At the HSE06-D3(BJ)//r²SCAN+rVV10 level, the reaction O-[C3H9Si]* + RuCp2 → O-Ru(C5H5)* + [C3H9Si]C5H5 (RuCp2 = bis(cyclopentadienyl)ruthenium) at a full inhibitor layer of (dimethylamino)trimethylsilane (bound by SiMe3(NMe2) + H* → SiC3H9* + C2H7N; 0.7 per nm²) on methyl-functionalized amorphous SiO2 (model of SiOCH) with 2.8 Si-CH3/nm² and 1.4 OH/nm² (slab cell with a surface area of 1.45 nm²) (remark: not checked against measurements; a higher saddle may lie on the way; from a constrained structure, not a true saddle; one patch of a glass that a learned potential made; the slab may have a lower form) shows a transition-state energy referenced to the reactants at infinite separation of 3.16 eV and an activation barrier from the adsorbed state of 3.87 eV.